Calculated properties

compound  space group  case  functional  remark  surface energy [J/m²]
Sc3PTe(010) surface  No. 11  t_film = 5.8 Å  r²SCAN  -  1.30
Ba4SbBiO(100) surface  No. 107  t_film = 7.8 Å  r²SCAN  -  0.65
IrGeP  Pmn21  (110) surface, 10.1 Å film  HSE06  -  1.52
HfZrPd4In2(11-20) surface  No. 187  t_film = 6.7 Å  HSE06  doubtful: it includes the strain energy of another functional's geometry  1.54